DFT results

[transition-state theory with Eckart tunneling on ωB97M-V//ωB97X-D3(BJ)] gas-phase protolysis MoO2Br2 + (CH3)2NNH2 → MoO2(CH3N(CH3)NH)Br + HBr (remark: this method missed its lab check on rates): log10 of the rate constant in cm³ molecule⁻¹ s⁻¹ (100 °C, high-pressure limit) = -17.5, log10 of the rate constant in cm³ molecule⁻¹ s⁻¹ (200 °C, high-pressure limit) = -17.2, log10 of the rate constant in cm³ molecule⁻¹ s⁻¹ (300 °C, high-pressure limit) = -16.9, log10 of the rate constant in cm³ molecule⁻¹ s⁻¹ (400 °C, high-pressure limit) = -16.8
[transition-state theory with Eckart tunneling on PBE0-D3(BJ)//ωB97X-D3(BJ)] the gas-phase ligand exchange SiHCl3 + Al(C2H5)3 → SiHCl2CH2CH3 + Al(C2H5)2Cl (remark: not checked against measurements): log10 of the rate constant in cm³ molecule⁻¹ s⁻¹ (100 °C, high-pressure limit) = -22.6, log10 of the rate constant in cm³ molecule⁻¹ s⁻¹ (200 °C, high-pressure limit) = -21.2, log10 of the rate constant in cm³ molecule⁻¹ s⁻¹ (300 °C, high-pressure limit) = -20.2, log10 of the rate constant in cm³ molecule⁻¹ s⁻¹ (400 °C, high-pressure limit) = -19.5
[transition-state theory with Eckart tunneling on r²SCAN-D4//ωB97X-D3(BJ)] the gas-phase protolysis Pt(MeCp)(CH3)3 + HI → Pt(MeCp)(CH3)2I + CH4 (remark: the same calculation in ωB97M-V missed its lab check on rates): log10 of the rate constant in cm³ molecule⁻¹ s⁻¹ (100 °C, high-pressure limit) = -24.2, log10 of the rate constant in cm³ molecule⁻¹ s⁻¹ (200 °C, high-pressure limit) = -22.2, log10 of the rate constant in cm³ molecule⁻¹ s⁻¹ (300 °C, high-pressure limit) = -20.8, log10 of the rate constant in cm³ molecule⁻¹ s⁻¹ (400 °C, high-pressure limit) = -19.8
[transition-state theory with Eckart tunneling on r²SCAN-D4//ωB97X-D3(BJ)] gas-phase ligand exchange Ir(acac)(CO)2 + Al(C2H5)3 → Ir(C2H5)(CO)2 + Al(C2H5)2(acac), acac: acetylacetonate (remark: not checked against measurements; overstated, as the saddle lies below the reactants): log10 of the rate constant in cm³ molecule⁻¹ s⁻¹ (100 °C, high-pressure limit) = -15.7, log10 of the rate constant in cm³ molecule⁻¹ s⁻¹ (200 °C, high-pressure limit) = -15.9, log10 of the rate constant in cm³ molecule⁻¹ s⁻¹ (300 °C, high-pressure limit) = -16.0, log10 of the rate constant in cm³ molecule⁻¹ s⁻¹ (400 °C, high-pressure limit) = -16.0
[transition-state theory with Eckart tunneling on PW6B95-D3(BJ)//ωB97X-D3(BJ)] gas-phase reaction HfI4 + Si(OSiH3)3 → HfI3 + SiI(OSiH3)3, second reactant: a molecular model of an E′ centre, which is a threefold Si with an unpaired electron; surface modeled: silica (remark: not checked against measurements; another of the model's groups binds in the highest saddle, which may lie too low; overstated, as the saddle lies below the reactants; strong spin-orbit coupling is left out): log10 of the rate constant in cm³ molecule⁻¹ s⁻¹ (100 °C, high-pressure limit) = -13.4, log10 of the rate constant in cm³ molecule⁻¹ s⁻¹ (200 °C, high-pressure limit) = -14.0, log10 of the rate constant in cm³ molecule⁻¹ s⁻¹ (300 °C, high-pressure limit) = -14.4, log10 of the rate constant in cm³ molecule⁻¹ s⁻¹ (400 °C, high-pressure limit) = -14.6
[transition-state theory with Eckart tunneling on PW6B95-D3(BJ)//ωB97X-D3(BJ)] silyl-transfer reaction CuCl + Si₂Cl₆ → Cu(SiCl₃) + SiCl₄ in the gas phase (remark: not checked against measurements; overstated, as the saddle lies below the reactants): log10 of the rate constant in cm³ molecule⁻¹ s⁻¹ (100 °C, high-pressure limit) = -12.8, log10 of the rate constant in cm³ molecule⁻¹ s⁻¹ (200 °C, high-pressure limit) = -13.1, log10 of the rate constant in cm³ molecule⁻¹ s⁻¹ (300 °C, high-pressure limit) = -13.2, log10 of the rate constant in cm³ molecule⁻¹ s⁻¹ (400 °C, high-pressure limit) = -13.3
[transition-state theory with Eckart tunneling on PBE0-D3(BJ)//ωB97X-D3(BJ)] gas-phase formation of Ga(HCOO)(CH₃)₂ and CH₄ from Ga(CH₃)₃ and HCOOH by protonolysis (remark: the same calculation in ωB97M-V missed its lab check on rates; overstated, as the saddle lies below the reactants): log10 of the rate constant in cm³ molecule⁻¹ s⁻¹ (100 °C, high-pressure limit) = -10.6, log10 of the rate constant in cm³ molecule⁻¹ s⁻¹ (200 °C, high-pressure limit) = -11.4, log10 of the rate constant in cm³ molecule⁻¹ s⁻¹ (300 °C, high-pressure limit) = -11.9, log10 of the rate constant in cm³ molecule⁻¹ s⁻¹ (400 °C, high-pressure limit) = -12.2
[transition-state theory with Eckart tunneling on PBE0-D3(BJ)//ωB97X-D3(BJ)] gas-phase formation of In(CH₃O)(CH₃)₂ and CH₄ from In(CH₃)₃ and CH₃OH by protonolysis (remark: the same calculation in ωB97M-V missed its lab check on rates): log10 of the rate constant in cm³ molecule⁻¹ s⁻¹ (100 °C, high-pressure limit) = -18.1, log10 of the rate constant in cm³ molecule⁻¹ s⁻¹ (200 °C, high-pressure limit) = -17.4, log10 of the rate constant in cm³ molecule⁻¹ s⁻¹ (300 °C, high-pressure limit) = -16.9, log10 of the rate constant in cm³ molecule⁻¹ s⁻¹ (400 °C, high-pressure limit) = -16.4
[transition-state theory with Eckart tunneling on PW6B95-D3(BJ)//ωB97X-D3(BJ)] vapor-phase conversion of AlF₃ and SiCl₄ into AlClF₂ and SiCl₃F by exchange of ligands (remark: not checked against measurements): log10 of the rate constant in cm³ molecule⁻¹ s⁻¹ (100 °C, high-pressure limit) = -14.7, log10 of the rate constant in cm³ molecule⁻¹ s⁻¹ (200 °C, high-pressure limit) = -14.6, log10 of the rate constant in cm³ molecule⁻¹ s⁻¹ (300 °C, high-pressure limit) = -14.4, log10 of the rate constant in cm³ molecule⁻¹ s⁻¹ (400 °C, high-pressure limit) = -14.3
[transition-state theory with Eckart tunneling on ωB97M-V//ωB97X-D3(BJ)] gas-phase reaction MoF6 + Si(NH2)(OSiH3)3 → Mo(NH2)F5 + SiF(OSiH3)3, second reactant: a molecular model of an amino group on oxide; surface modeled: silicon oxynitride (remark: not checked against measurements): log10 of the rate constant in cm³ molecule⁻¹ s⁻¹ (100 °C, high-pressure limit) = -19.5, log10 of the rate constant in cm³ molecule⁻¹ s⁻¹ (200 °C, high-pressure limit) = -19.0, log10 of the rate constant in cm³ molecule⁻¹ s⁻¹ (300 °C, high-pressure limit) = -18.7, log10 of the rate constant in cm³ molecule⁻¹ s⁻¹ (400 °C, high-pressure limit) = -18.5
[transition-state theory with Eckart tunneling on PBE0-D3(BJ)//ωB97X-D3(BJ)] gas-phase abstraction Ru(cymene)(tmm) + H → Ru(cyclo[C(C(CH3)2)CHCHC(CH3)CHCH])(tmm) + H2, cymene: p-cymene, tmm: trimethylenemethane (remark: not checked against measurements): log10 of the rate constant in cm³ molecule⁻¹ s⁻¹ (100 °C, high-pressure limit) = -11.2, log10 of the rate constant in cm³ molecule⁻¹ s⁻¹ (200 °C, high-pressure limit) = -11.1, log10 of the rate constant in cm³ molecule⁻¹ s⁻¹ (300 °C, high-pressure limit) = -11.0, log10 of the rate constant in cm³ molecule⁻¹ s⁻¹ (400 °C, high-pressure limit) = -10.9
[transition-state theory with Eckart tunneling on PW6B95-D3(BJ)//ωB97X-D3(BJ)] gas-phase reaction Ru(C2H5)Cp(CO)2 + Si(OH)(OSiH3)3 → RuCp(OH)(CO)2 + Si(OSiH3)3(CH2CH3), second reactant: a molecular model of a lone silanol; surface modeled: silica (remark: not checked against measurements): log10 of the rate constant in cm³ molecule⁻¹ s⁻¹ (100 °C, high-pressure limit) = -49.0, log10 of the rate constant in cm³ molecule⁻¹ s⁻¹ (200 °C, high-pressure limit) = -42.5, log10 of the rate constant in cm³ molecule⁻¹ s⁻¹ (300 °C, high-pressure limit) = -38.2, log10 of the rate constant in cm³ molecule⁻¹ s⁻¹ (400 °C, high-pressure limit) = -35.1
[transition-state theory with Eckart tunneling on PW6B95-D3(BJ)//ωB97X-D3(BJ)] the gas-phase reaction Hf(N(CH3)2)4 + Si(NH2)4 → Hf(NHSi(NH2)3)(N(CH3)2)3 + HN(CH3)2, second reactant: a molecular model of an amino group; surface modeled: silicon nitride (remark: not checked against measurements; another of the model's groups binds in the highest saddle, which may lie too low; overstated, as the saddle lies below the reactants): log10 of the rate constant in cm³ molecule⁻¹ s⁻¹ (100 °C, high-pressure limit) = -13.3, log10 of the rate constant in cm³ molecule⁻¹ s⁻¹ (200 °C, high-pressure limit) = -14.0, log10 of the rate constant in cm³ molecule⁻¹ s⁻¹ (300 °C, high-pressure limit) = -14.4, log10 of the rate constant in cm³ molecule⁻¹ s⁻¹ (400 °C, high-pressure limit) = -14.6
[transition-state theory with Eckart tunneling on PW6B95-D3(BJ)//ωB97X-D3(BJ)] vapor-phase conversion of SiCl₄ and AlH(CH₃)₂ into SiHCl₃ and Al(CH₃)₂Cl by exchange of ligands (remark: not checked against measurements; overstated, as the saddle lies below the reactants): log10 of the rate constant in cm³ molecule⁻¹ s⁻¹ (100 °C, high-pressure limit) = -14.2, log10 of the rate constant in cm³ molecule⁻¹ s⁻¹ (200 °C, high-pressure limit) = -14.3, log10 of the rate constant in cm³ molecule⁻¹ s⁻¹ (300 °C, high-pressure limit) = -14.3, log10 of the rate constant in cm³ molecule⁻¹ s⁻¹ (400 °C, high-pressure limit) = -14.3
[transition-state theory with Eckart tunneling on PW6B95-D3(BJ)//ωB97X-D3(BJ)] silyl-transfer reaction MoO₂F₂ + Si₂H₆ → MoO₂(SiH₃)F + SiH₃F in the gas phase (remark: not checked against measurements): log10 of the rate constant in cm³ molecule⁻¹ s⁻¹ (100 °C, high-pressure limit) = -30.6, log10 of the rate constant in cm³ molecule⁻¹ s⁻¹ (200 °C, high-pressure limit) = -27.2, log10 of the rate constant in cm³ molecule⁻¹ s⁻¹ (300 °C, high-pressure limit) = -25.0, log10 of the rate constant in cm³ molecule⁻¹ s⁻¹ (400 °C, high-pressure limit) = -23.4
[transition-state theory with Eckart tunneling on ωB97M-V//ωB97X-D3(BJ)] gas-phase formation of Al(C₂H₅)₂(CH₃O) and C₂H₆ from Al(C₂H₅)₃ and CH₃OH by protonolysis (remark: this method missed its lab check on rates; overstated, as the saddle lies below the reactants): log10 of the rate constant in cm³ molecule⁻¹ s⁻¹ (100 °C, high-pressure limit) = -11.9, log10 of the rate constant in cm³ molecule⁻¹ s⁻¹ (200 °C, high-pressure limit) = -12.5, log10 of the rate constant in cm³ molecule⁻¹ s⁻¹ (300 °C, high-pressure limit) = -12.8, log10 of the rate constant in cm³ molecule⁻¹ s⁻¹ (400 °C, high-pressure limit) = -12.9
[transition-state theory with Eckart tunneling on PBE0-D3(BJ)//ωB97X-D3(BJ)] gas-phase reaction Ru(C2H5)Cp(CO)2 + SiCl(OSiH3)3 → RuCpCl(CO)2 + Si(OSiH3)3(CH2CH3), second reactant: a molecular model of a chloride; surface modeled: silica (remark: not checked against measurements): log10 of the rate constant in cm³ molecule⁻¹ s⁻¹ (100 °C, high-pressure limit) = -41.0, log10 of the rate constant in cm³ molecule⁻¹ s⁻¹ (200 °C, high-pressure limit) = -36.1, log10 of the rate constant in cm³ molecule⁻¹ s⁻¹ (300 °C, high-pressure limit) = -32.9, log10 of the rate constant in cm³ molecule⁻¹ s⁻¹ (400 °C, high-pressure limit) = -30.6
[transition-state theory with Eckart tunneling on PBE0-D3(BJ)//ωB97X-D3(BJ)] gas-phase oxidative-addition pathway from RhCl(CO)₂ + NH₃ to RhH(NH₂)Cl(CO)₂ (remark: the same calculation in ωB97M-V missed its lab check on rates; may be far slower at low pressure; the pair may be trapped as a complex): log10 of the rate constant in cm³ molecule⁻¹ s⁻¹ (100 °C, high-pressure limit) = -21.7, log10 of the rate constant in cm³ molecule⁻¹ s⁻¹ (200 °C, high-pressure limit) = -20.0, log10 of the rate constant in cm³ molecule⁻¹ s⁻¹ (300 °C, high-pressure limit) = -18.8, log10 of the rate constant in cm³ molecule⁻¹ s⁻¹ (400 °C, high-pressure limit) = -18.0
[transition-state theory with Eckart tunneling on PBE0-D3(BJ)//ωB97X-D3(BJ)] gas-phase oxidative addition Ru(dmbd)(CO)2 + Si2H6 → Ru(SiH3)2(dmbd)(CO)2, dmbd: 2,3-dimethylbutadiene (remark: the same calculation in ωB97M-V missed its lab check on rates; overstated, as the saddle lies below the reactants; may be far slower at low pressure; another path may be far faster): log10 of the rate constant in cm³ molecule⁻¹ s⁻¹ (100 °C, high-pressure limit) = -11.6, log10 of the rate constant in cm³ molecule⁻¹ s⁻¹ (200 °C, high-pressure limit) = -12.4, log10 of the rate constant in cm³ molecule⁻¹ s⁻¹ (300 °C, high-pressure limit) = -12.9, log10 of the rate constant in cm³ molecule⁻¹ s⁻¹ (400 °C, high-pressure limit) = -13.2
[transition-state theory with Eckart tunneling on r²SCAN-D4//ωB97X-D3(BJ)] vapor-phase conversion of Pt(CH₂CHCH₂)₂ and SiH₂Cl₂ into Pt(CH₂CHCH₂)Cl and SiH₂ClCH₂CHCH₂ by exchange of ligands (remark: not checked against measurements): log10 of the rate constant in cm³ molecule⁻¹ s⁻¹ (100 °C, high-pressure limit) = -26.2, log10 of the rate constant in cm³ molecule⁻¹ s⁻¹ (200 °C, high-pressure limit) = -23.9, log10 of the rate constant in cm³ molecule⁻¹ s⁻¹ (300 °C, high-pressure limit) = -22.4, log10 of the rate constant in cm³ molecule⁻¹ s⁻¹ (400 °C, high-pressure limit) = -21.3
[transition-state theory with Eckart tunneling on ωB97M-V//ωB97X-D3(BJ)] silyl-transfer reaction Ta(CH₃)₃Cl₂ + SiH₄ → Ta(SiH₃)(CH₃)₃Cl + HCl in the gas phase (remark: not checked against measurements): log10 of the rate constant in cm³ molecule⁻¹ s⁻¹ (100 °C, high-pressure limit) = -39.8, log10 of the rate constant in cm³ molecule⁻¹ s⁻¹ (200 °C, high-pressure limit) = -34.0, log10 of the rate constant in cm³ molecule⁻¹ s⁻¹ (300 °C, high-pressure limit) = -30.2, log10 of the rate constant in cm³ molecule⁻¹ s⁻¹ (400 °C, high-pressure limit) = -27.5
[transition-state theory with Eckart tunneling on PW6B95-D3(BJ)//ωB97X-D3(BJ)] gas-phase reaction CH3C(O)OH + SiCl(OSiH3)3 → HCl + Si(OSiH3)3(OC(O)(CH3)), second reactant: a molecular model of a chloride; surface modeled: silica (remark: not checked against measurements): log10 of the rate constant in cm³ molecule⁻¹ s⁻¹ (100 °C, high-pressure limit) = -26.4, log10 of the rate constant in cm³ molecule⁻¹ s⁻¹ (200 °C, high-pressure limit) = -24.3, log10 of the rate constant in cm³ molecule⁻¹ s⁻¹ (300 °C, high-pressure limit) = -22.9, log10 of the rate constant in cm³ molecule⁻¹ s⁻¹ (400 °C, high-pressure limit) = -21.9
[transition-state theory with Eckart tunneling on PBE0-D3(BJ)//ωB97X-D3(BJ)] silyl-transfer reaction TiBr₄ + SiHCl₃ → Ti(SiCl₃)Br₃ + HBr in the gas phase (remark: not checked against measurements): log10 of the rate constant in cm³ molecule⁻¹ s⁻¹ (100 °C, high-pressure limit) = -39.4, log10 of the rate constant in cm³ molecule⁻¹ s⁻¹ (200 °C, high-pressure limit) = -34.0, log10 of the rate constant in cm³ molecule⁻¹ s⁻¹ (300 °C, high-pressure limit) = -30.4, log10 of the rate constant in cm³ molecule⁻¹ s⁻¹ (400 °C, high-pressure limit) = -27.9
[transition-state theory with Eckart tunneling on PW6B95-D3(BJ)//ωB97X-D3(BJ)] oxidative addition reaction Ir(Me-amd)(CO)₂(g) + NH₃(g) → IrH(Me-amd)(NH₂)(CO)₂(g), Me-amd: N,N'-dimethylacetamidinate (remark: the same calculation in ωB97M-V missed its lab check on rates; may be far slower at low pressure): log10 of the rate constant in cm³ molecule⁻¹ s⁻¹ (100 °C, high-pressure limit) = -35.6, log10 of the rate constant in cm³ molecule⁻¹ s⁻¹ (200 °C, high-pressure limit) = -31.0, log10 of the rate constant in cm³ molecule⁻¹ s⁻¹ (300 °C, high-pressure limit) = -28.0, log10 of the rate constant in cm³ molecule⁻¹ s⁻¹ (400 °C, high-pressure limit) = -25.8
[transition-state theory with Eckart tunneling on ωB97M-V//ωB97X-D3(BJ)] the gas-phase reaction HfCpCl3 + Si(OH)(CH3)(OSiH3)2 → Hf(OSi(CH3)(OSiH3)2)CpCl2 + HCl, second reactant: a molecular model of a silanol beside a methyl; surface modeled: a low-k organosilicate (remark: not checked against measurements; overstated, as the saddle lies below the reactants): log10 of the rate constant in cm³ molecule⁻¹ s⁻¹ (100 °C, high-pressure limit) = -16.9, log10 of the rate constant in cm³ molecule⁻¹ s⁻¹ (200 °C, high-pressure limit) = -17.1, log10 of the rate constant in cm³ molecule⁻¹ s⁻¹ (300 °C, high-pressure limit) = -17.2, log10 of the rate constant in cm³ molecule⁻¹ s⁻¹ (400 °C, high-pressure limit) = -17.3
[transition-state theory with Eckart tunneling on ωB97M-V//ωB97X-D3(BJ)] gas-phase protolysis RhCp(CO)2 + HCOOH → Rh(HCOO)(CO)2 + CpH (remark: this method missed its lab check on rates; part of the path wasn't followed, so the barrier may be higher): log10 of the rate constant in cm³ molecule⁻¹ s⁻¹ (100 °C, high-pressure limit) = -28.3, log10 of the rate constant in cm³ molecule⁻¹ s⁻¹ (200 °C, high-pressure limit) = -25.6, log10 of the rate constant in cm³ molecule⁻¹ s⁻¹ (300 °C, high-pressure limit) = -23.8, log10 of the rate constant in cm³ molecule⁻¹ s⁻¹ (400 °C, high-pressure limit) = -22.5
[transition-state theory with Eckart tunneling on PW6B95-D3(BJ)//ωB97X-D3(BJ)] silyl-transfer reaction Nb(CH₃)₃Cl₂ + SiH₄ → Nb(SiH₃)(CH₃)₃Cl + HCl in the gas phase (remark: not checked against measurements): log10 of the rate constant in cm³ molecule⁻¹ s⁻¹ (100 °C, high-pressure limit) = -36.7, log10 of the rate constant in cm³ molecule⁻¹ s⁻¹ (200 °C, high-pressure limit) = -31.5, log10 of the rate constant in cm³ molecule⁻¹ s⁻¹ (300 °C, high-pressure limit) = -28.1, log10 of the rate constant in cm³ molecule⁻¹ s⁻¹ (400 °C, high-pressure limit) = -25.7
[transition-state theory with Eckart tunneling on PW6B95-D3(BJ)//ωB97X-D3(BJ)] the gas-phase ligand exchange Ru(EtCp)2 + Al(CH3)3 → Ru(EtCp)(CH3) + Al(EtCp)(CH3)2 (remark: not checked against measurements; in ωB97M-V at 300 °C it's limited by the products' separation, so only an upper bound): log10 of the rate constant in cm³ molecule⁻¹ s⁻¹ (100 °C, high-pressure limit) = -48.7, log10 of the rate constant in cm³ molecule⁻¹ s⁻¹ (200 °C, high-pressure limit) = -39.9, log10 of the rate constant in cm³ molecule⁻¹ s⁻¹ (300 °C, high-pressure limit) = -34.3, log10 of the rate constant in cm³ molecule⁻¹ s⁻¹ (400 °C, high-pressure limit) = -31.0
[transition-state theory with Eckart tunneling on PW6B95-D3(BJ)//ωB97X-D3(BJ)] the gas-phase reaction HfCpCl3 + Si(NH2)(OSiH3)3 → Hf(NH2)CpCl2 + SiCl(OSiH3)3, second reactant: a molecular model of an amino group on oxide; surface modeled: silicon oxynitride (remark: not checked against measurements; another of the model's groups binds in the highest saddle, which may lie too low): log10 of the rate constant in cm³ molecule⁻¹ s⁻¹ (100 °C, high-pressure limit) = -21.7, log10 of the rate constant in cm³ molecule⁻¹ s⁻¹ (200 °C, high-pressure limit) = -21.2, log10 of the rate constant in cm³ molecule⁻¹ s⁻¹ (300 °C, high-pressure limit) = -20.9, log10 of the rate constant in cm³ molecule⁻¹ s⁻¹ (400 °C, high-pressure limit) = -20.6
[transition-state theory with Eckart tunneling on PW6B95-D3(BJ)//ωB97X-D3(BJ)] gas-phase protolysis Ru(EtCp)2 + HI → Ru(EtCp)I + EtCpH, EtCpH: 1-ethylcyclopentadiene (remark: the same calculation in ωB97M-V missed its lab check on rates): log10 of the rate constant in cm³ molecule⁻¹ s⁻¹ (100 °C, high-pressure limit) = -29.2, log10 of the rate constant in cm³ molecule⁻¹ s⁻¹ (200 °C, high-pressure limit) = -24.9, log10 of the rate constant in cm³ molecule⁻¹ s⁻¹ (300 °C, high-pressure limit) = -22.8, log10 of the rate constant in cm³ molecule⁻¹ s⁻¹ (400 °C, high-pressure limit) = -21.4
[transition-state theory with Eckart tunneling on r²SCAN-D4//ωB97X-D3(BJ)] gas-phase reaction Si(CH3)3(NHSi(CH3)3) + C6H5OH → Si(CH3)3(OC6H5) + Si(CH3)3(NH2), second reactant: a molecular model of a phenolic hydroxyl; surface modeled: an oxidised carbon mask, or a resist (remark: not checked against measurements; part of the path wasn't followed, so the barrier may be higher): log10 of the rate constant in cm³ molecule⁻¹ s⁻¹ (100 °C, high-pressure limit) = -27.0, log10 of the rate constant in cm³ molecule⁻¹ s⁻¹ (200 °C, high-pressure limit) = -24.9, log10 of the rate constant in cm³ molecule⁻¹ s⁻¹ (300 °C, high-pressure limit) = -23.4, log10 of the rate constant in cm³ molecule⁻¹ s⁻¹ (400 °C, high-pressure limit) = -22.4
[transition-state theory with Eckart tunneling on PBE0-D3(BJ)//ωB97X-D3(BJ)] gas-phase reaction Si(CH3)2(N(CH3)2)2 + HOSiH2OSiH2OH → Si(CH3)2(N(CH3)2)(OSiH2OSiH2OH) + HN(CH3)2, path: proton relay through the neighboring OH; second reactant: a molecular model of a pair of neighbouring silanols; surface modeled: silica (remark: not checked against measurements; the direct proton transfer may be lower; a far lower saddle may exist): log10 of the rate constant in cm³ molecule⁻¹ s⁻¹ (100 °C, high-pressure limit) = -28.3, log10 of the rate constant in cm³ molecule⁻¹ s⁻¹ (200 °C, high-pressure limit) = -26.4, log10 of the rate constant in cm³ molecule⁻¹ s⁻¹ (300 °C, high-pressure limit) = -25.1, log10 of the rate constant in cm³ molecule⁻¹ s⁻¹ (400 °C, high-pressure limit) = -24.2